We ran r²SCAN on HSE06 geometries on a Ge(Si) center in low quartz (silica) (charge -1, spin 1/2, about C1 symmetry, nucleus: O with 1 Si at 1.58 Å and 1 Ge at 1.81 Å, 1.81 Å from the atom with the most spin) (remark: a lower, rearranged state exists; in a test radical the isotropic part was over 25% off the all-electron value) and found that its isotropic hyperfine interaction with the oxygen-17 nucleus is -60.0 MHz and its A_dip(¹⁷O) (A∥ = A_iso + 2A_dip) is -3.33 MHz.

When an Au(Hf) center in monoclinic hafnium oxide (charge +2, spin 1/2, about C1 symmetry, nucleus: O with 3 Hf at 2.06 to 2.11 Å, 2.59 Å from the atom with the most spin) is calculated with r²SCAN on HSE06 geometries (remark: in a test radical the isotropic part was over 25% off the all-electron value), the isotropic hyperfine interaction with the oxygen-17 nucleus is -19.2 MHz and the A_dip(¹⁷O) (A∥ = A_iso + 2A_dip) is -20.2 MHz.

When a Va(O)-Va(O) pair in α-alumina (charge +1, spin 1/2, about Ci symmetry, nucleus: O with 4 Al at 1.86 to 1.99 Å, 1.94 Å from the atom with the most spin, mean of 2 alike) is calculated with r²SCAN on HSE06 geometries (remark: in a test radical the isotropic part was over 25% off the all-electron value), the isotropic hyperfine interaction with the oxygen-17 nucleus is -13.9 MHz and the A_dip(¹⁷O) (A∥ = A_iso + 2A_dip) is -3.54 MHz.

We ran r²SCAN on HSE06 geometries on a F(i) center in IGZO in P2/m, no. 10 (Ga and Zn ordered in rows, charge +2, spin 3/2, about Cs symmetry, nucleus: O with 1 Ga at 1.90 Å and 2 Zn at 1.98 to 2.02 Å, 6.61 Å from the atom with the most spin, mean of 2 alike) (remark: in a test radical the isotropic part was over 25% off the all-electron value) and found that its isotropic hyperfine interaction with the oxygen-17 nucleus is -21.4 MHz and its A_dip(¹⁷O) (A∥ = A_iso + 2A_dip) is -17.1 MHz.

When a vacancy of Zr in monoclinic ZrO2 in P21/c (charge -3, spin 1/2, about C1 symmetry, nucleus: O with 2 Zr at 2.06 to 2.12 Å and 1 O at 2.20 Å, with the most spin) is calculated with DFT-HSE06 (remark: this charge is never the stable one), the isotropic hyperfine interaction with the oxygen-17 nucleus is -43.9 MHz, the A_dip(¹⁷O) (A∥ = A_iso + 2A_dip) is -120 MHz, the ¹⁷O nuclear quadrupole coupling e²Qq/h is -12.9 MHz, the nuclear quadrupole coupling asymmetry η is 0.19, the spin density integrated over the atom's Voronoi cell is 0.787 electrons and the s-orbital spin population in the atom's PAW sphere is 0.011 electrons.

When a Va(Zn)-Sn(Zn) pair in zinc oxide (charge +1, spin 1/2, about C1 symmetry, nucleus: O with 3 Zn at 2.00 to 2.01 Å, with the most spin) is calculated with r²SCAN on HSE06 geometries (remark: in a test radical the isotropic part was over 25% off the all-electron value), the isotropic hyperfine interaction with the oxygen-17 nucleus is -68.4 MHz and the A_dip(¹⁷O) (A∥ = A_iso + 2A_dip) is -82.7 MHz.